DFT results

With HSE06 hybrid DFT, we obtain for CdBeS2 (cadmium beryllium sulfide) [Pna21] a calculated band gap of 3.60 eV.
With HSE06 hybrid DFT, we obtain for BaBPO5 [P3221] a net magnetic moment μ of 0.00 μB/atom.
Calculations on the (110) facet of Rb2HgSnTe4 (rubidium mercury tin telluride) [I-42m] with r²SCAN+rVV10 (remark: about 2.0 eV more on a face of like energy) yield a semi-local DFT electron affinity (EA) of 2.62 eV and a VBM depth below vacuum (semi-local functional) of 3.42 eV.
Calculations on Zr3TaN4 [R-3m] with r2SCAN meta-GGA yield an E_form of -1.71 eV per atom.
With r2SCAN meta-GGA, we obtain for a neutral Ir vacancy in TaMnIr2 [P4/mmm] (Ir-rich) a formation energy E_f of 2.74 eV.
Calculations on Ba16Co15CrO48 (barium cobalt chromium oxide) [P-1] with r²SCAN+U yield a shear elastic modulus of 29 GPa and an elastic modulus (E) of 80 GPa.
Calculations on Sr4CoTaO8 (strontium cobalt tantalum oxide) [Cmmm] with r²SCAN+U yield a shear elastic modulus of 84 GPa and an elastic modulus (E) of 211 GPa.
Calculations on the N interstitial in Ta5Ge3 (tantalum germanide) [I4/mcm] with GGA-PBEsol yield a binding energy of a single interstitial N atom of 0.40 eV, a change in cell volume induced by one extra nitrogen atom of 10.4 Å^3 and a change in total magnetic moment of the cell on adding one N atom of 0.00 μ_B.
With r²SCAN+rVV10, we obtain for Ag2HgGeTe2Se2 [C2] a crystallographic density Dx of 6.59 g cm⁻³, a decomposition energy ΔEd (compound minus competing phases) of 30 meV per atom and an energy of cohesion of 2.83 eV per atom.
Calculations on the (100) facet of Suzuki phase CdNa6Cl8 with r²SCAN+rVV10 yield a semi-local DFT electron affinity (EA) of 2.24 eV and a VBM depth below vacuum (semi-local functional) of 7.06 eV.
With r2SCAN meta-GGA, we obtain for the Sc-Ni-Ga compound ScNi3Ga2 [C2/m] a net magnetic moment μ of 0.00 μB/atom.
Calculations on a substitutional Sb impurity at the Sn site in In4Sn3O12 (indium tin oxide) [P-1] with a hydrogen-like model (on r²SCAN's band mass) (remark: a hydrogen-like estimate) yield a donor ionization energy ΔED from the conduction band edge of 0.01 eV and an energy separation between the deepest defect level and the nearest band edge of 0.01 eV.
Calculations on In3Se4 (indium selenide) [P-3m1] with vdW-DF3-opt2 yield a net magnetic moment μ of 0.00 μB/atom.
With PET-MAD, on structures that it relaxed and DFT didn't, we obtain for the (010) facet of BaCoO2 (barium cobalt oxide) [Cmcm] (remark: on (010), next to Ba, Co and O) a dissociative adsorption energy of H2 with fragments on neighboring sites, relaxed and evaluated with a machine-learned potential of 0.30 eV.
With GGA-PBEsol, we obtain for Ni6InTe2 (nickel indium telluride) [I4mm] a net magnetic moment μ of 0.00 μB/atom.
With r2SCAN meta-GGA, we obtain for α-AlNaO2 [R-3m] a net magnetic moment μ of 0.00 μB/atom.
With r2SCAN meta-GGA, we obtain for the Gd-Mg-Au compound GdMgAu [P-62m] (remark: the magnetic order is undecided) a largest site-resolved magnetic moment of 7.23 μ_B, a magnetic polarization J of 1.31 T, an absolute value of the spin polarization at EF of 3 % and a ferromagnetic stabilization energy relative to the lowest competing magnetic order of -3 meV per magnetic atom.
With r2SCAN meta-GGA, we obtain for Li3MgMnN3 [R-3] a B0 of 91 GPa.
Calculations on a neutral Pd-site vacancy in La3Pd5Si (lanthanum palladium silicide) [Imma] (at the Pd-rich extreme) with r2SCAN meta-GGA yield a formation energy E_f of 1.63 eV.
Calculations on CaNbB4 (calcium niobium boride) [P6/mmm] with GGA-PBEsol yield a crystallographic density Dx of 4.76 g cm⁻³, a decomposition energy ΔEd (compound minus competing phases) of -6 meV per atom and an electronic density of states at the Fermi level N(EF) of 0.34 per eV per atom.
Calculations on FeSi35C36 [P3m1] with r2SCAN meta-GGA yield a crystallographic density Dx of 3.27 g cm⁻³, a decomposition energy ΔEd (compound minus competing phases) of 50 meV per atom, an energy of cohesion of 6.38 eV per atom and an electronic density of states at the Fermi level N(EF) of 0.04 per eV per atom.
With r2SCAN meta-GGA, we obtain for MgZnS2 (magnesium zinc sulfide) [P-4m2] a crystallographic density Dx of 3.03 g cm⁻³, a decomposition energy ΔEd (compound minus competing phases) of 31 meV per atom and an energy of cohesion of 3.57 eV per atom.
Calculations on CaC2 (calcium carbide) [I4/mmm] with r²SCAN+rVV10 yield a crystallographic density Dx of 2.26 g cm⁻³, a decomposition energy ΔEd (compound minus competing phases) of 109 meV per atom and an energy of cohesion of 6.02 eV per atom. As measured, CaC2 (I4/mmm) has a density of 2.204 g/cm³ (tetragonal, X-ray).
With r2SCAN meta-GGA, we obtain for Sc3Ni6Sn5 [Immm] a crystallographic density Dx of 7.59 g cm⁻³, a decomposition energy ΔEd (compound minus competing phases) of 67 meV per atom, an energy of cohesion of 4.47 eV per atom and an electronic density of states at the Fermi level N(EF) of 0.79 per eV per atom.
With r²SCANh, we obtain for Zn7MgCu16Ge8S32 [P-42m] a bandgap calculated with spin–orbit coupling (SOC) of 1.54 eV, a crystallographic density Dx of 4.33 g cm⁻³ and a decomposition energy ΔEd (compound minus competing phases) of 3 meV per atom.
Calculations on Ta5Al3B (tantalum aluminum boride) [P63/mcm] with r2SCAN meta-GGA yield a B0 of 195 GPa.
Calculations on the Hf-W-Tc compound HfWTc2 [Fm-3m] with r2SCAN meta-GGA yield a mean formation energy of a set of vacancies of 2.71 eV.
Calculations on the (11-1) facet of Cu3O5B [P21/c] with r2SCAN meta-GGA yield an E_surf of 0.65 J/m^2.
Calculations on the (011) facet of orthorhombic NiGe (slab: large) with r2SCAN meta-GGA yield a DFT-r2SCAN adsorption energy of atomic hydrogen of -0.19 eV, a DFT-r2SCAN adsorption energy of atomic sulfur of -0.84 eV and a r2SCAN adsorption energy of H relative to that of S of 0.64 eV.
Calculations on calcium-ferrite-type Cr2CaO4 with r2SCAN meta-GGA yield a crystallographic density Dx of 4.84 g cm⁻³, a decomposition energy ΔEd (compound minus competing phases) of -67 meV per atom and an energy of cohesion of 5.64 eV per atom. In the lab, it shows a density of 4.87 g/cm³ (β).
Calculations on lisiguangite (PtCuBiS3) with r²SCAN+rVV10 yield a net magnetic moment μ of 0.00 μB/atom.
With r²SCAN0, we obtain for RuY8Si7O28 [Cm] a crystallographic density Dx of 4.21 g cm⁻³ and a decomposition energy ΔEd (compound minus competing phases) of 55 meV per atom.